Calculated properties

Compound	Symmetry	System	Theory	Remark	Result
initially bare Al(110), after adsorbing 1.1 Cl per nm²	-	reaction 1/2 Cl2(g) → Cl(surface), 0.90 nm² cell	rev-vdW-DF2//r2SCAN+rVV10	r2SCAN+rVV10 missed its lab check	cumulative average reaction energy up to this coverage, starting from zero -2.37 eV
initially bare a-InGaZnO4 with 12.0 HBr adsorbed per nm²	-	1.16 nm² supercell	r2SCAN+rVV10	a rebuilt layer, which a real surface needn't reach; one patch of a glass that a learned potential made	mean Bader charge of lifted surface In bonded to 3 Br from the added atoms, before modification 1.84 e; mean Bader charge after the modification, lifted surface In bonded to 3 Br of the added atoms 1.67 e; d_avg of uncleaved indium–oxygen back bonds before the surface is modified (surface In subsequently raised and coordinated by 3 added Br) 2.291 angstrom; avg. In–O backbond length, post-modification (intact bonds only, raised surface In with 3 added Br attached) 2.258 angstrom
α-quartz SiO2	P3221	Ga on Si's site next to N on O's site, charge +1, spin 1/2, about C1 symmetry, nucleus: Si with 4 O at 1.58 to 1.73 Å, 2.83 Å from the atom with the most spin	PBEsol on HSE06 geometries	the isotropic part lacks core polarization	isotropic ²⁹Si hyperfine parameter A_iso 7.51 MHz; A_dip(²⁹Si) (A∥ = A_iso + 2A_dip) -0.52 MHz
Zn and Zr co-doped wurtzite AlN (16.7% and 16.7% of cation sites, respectively)	-	(0001) thin film under -3% biaxial strain, one quasirandom Al32Zn8Zr8N48 supercell, monodomain state	DFT (PBEsol)	not checked against measurements	stiffness matrix element C11 317 GPa; stiffness matrix element C12 160 GPa; stiffness matrix element C13 126 GPa; stiffness matrix element C33 315 GPa; stiffness matrix element C44 67 GPa
PtSe2 monolayer on a polar CuInP2Se6 monolayer	-	√3×√3 overlayer rotated by 30° on a 1×1 polar layer strained to match it, the polar layer's out-of-plane polarization pointing away from PtSe2, which sits on the face lacking Cu	HSE06-D3(BJ) on r2SCAN+rVV10 geometries	not checked against measurements	electrostatic potential step ΔV (upper minus lower vacuum) -0.517 V
gas-phase ion-pair formation e⁻ + GeCl4(PMe3) → GeCl3(PMe3)⁺ + Cl⁻ + e⁻	-	-	r2SCAN-D4//ωB97X-D3(BJ)	not checked against measurements	0 K thermochemical threshold energy 5.40 eV
B2 RuAl	Pm-3m	vacancy of Ru	RPBE	not checked against measurements	triply degenerate eigenvalue of the elastic dipole tensor (> 0 for dilatation of the crystal) -2.3 eV
amorphous In-Ga-Zn oxide (In:Ga:Zn = 5:1:3)	-	In atom (bonded to 5 O; to 6 O without the defect; 2.92 Å from the defect) at interstitial H (charge -1; as a hydroxyl; nearest metals Ga at 2.4 Å, In at 2.4 Å, In at 2.7 Å, Ga at 2.9 Å and In at 2.9 Å)	LAK on r2SCAN geometries	such values missed their lab check, which had only other elements; a learned potential made the glass; the structure isn't a minimum in HSE06; metals trap two of the electrons, and in HSE06 such forms are almost never as stable as charge +1; includes a lasting rearrangement of the glass	¹¹⁵In NQCC (C_Q) -277 MHz